First-principles data

According to DFT (r2SCAN), Ru replacing Sc at the Σ = 3 (112)[1-10] symmetrical tilt grain boundary in Cu3Au-type Al3Sc (solute coverage 0.61 atoms/nm²) has a minimum Ru-Al internuclear distance of 2.55 Å and a normal expansion relative to the clean grain boundary of -0.07 Å.